Calculated properties

A sheet of In2Ga4Te3S3 was studied in HSEsol (remark: doubtful), where its ionisation energy equals 6.05 eV.

A (11-20) film of BaNiF6 (about 11 Å thick) was studied in HSE12, where its ionisation energy equals 11.06 eV.

An isolated sheet of ordered GaTe₀.₅S₀.₅ [P6₃mc] (layer number N = 1) was studied in rVV10 (remark: doubtful), where its ionisation energy equals 4.99 eV.

A sheet of tetragonal BiOBr [P4/nmm] (3 layers) was studied in PBEsol+D3(BJ), where its ionisation energy equals 7.12 eV. As measured, BiOBr (P4/nmm) has an ionisation energy of 5.94 eV (as-prepared powder, UPS).

A sheet of WMo2SSe5 [Cm] (1 layer) was studied in DFT-LDA (remark: doubtful), where its ionisation energy equals 5.71 eV.

Within HSE03, the (112̄0) surface of Pb₂MgS₂Se [P3m1] (4.1 Å thick) is found to have an ionisation energy of 5.56 eV.

Within HISS, the (001) surface of V2TiO5 [Cmcm] (14.6 Å film) (remark: doubtful: this k-mesh is coarse for a metal) is found to have an ionisation energy of 5.70 eV.

Within HSE06 hybrid DFT, the (010) surface of Al₂SrBa₂As₄ [C2/m] (4.2 Å thick) is found to have an ionisation energy of 3.74 eV.

A (110) slab of SnLi₂K₂Te₄ (thickness: approx. 9 Å, indexing: ordered cell, substitution: S for outermost Te) was studied in HSE06 hybrid DFT, where its ionisation energy equals 5.91 eV.

An isolated sheet of titanium dibromide was studied in HSE06 hybrid DFT, where its ionisation energy equals 4.81 eV.

The (11-20) surface of Zn3S2Te [P3m1] (4.0 Å film) was studied in HSE06 hybrid DFT, where its ionisation energy equals 6.48 eV.

A sheet of RuI3 [P-31m] (2 layers) was studied in HSE06+D3(BJ), where its ionisation energy equals 5.88 eV.

The (010) surface of Cs2SrZn2Se4 [C2/m] (4.2 Å film) was studied in WC, where its ionisation energy equals 4.42 eV.

Within vdW-DF3-opt2, the (311) surface of fluorite calcium fluoride (16.3 Å thick) is found to have an ionisation energy of 7.60 eV. When CaF2 (Fm-3m) is measured, the ionisation energy is 11.96 eV (printed as work function, counted from valence band top).

Within BEEF-vdW, the (110) surface of α-PbO2-type tin dioxide (7.3 Å thick) is found to have an ionisation energy of 7.58 eV. Measurements on SnO2 (P42/mnm) find an ionisation energy of 8.6 eV.

Within HSE06 hybrid DFT, the (101̄0) surface of scandium(III) sulfide [R3̄c] (5.5 Å thick) is found to have an ionisation energy of 7.40 eV.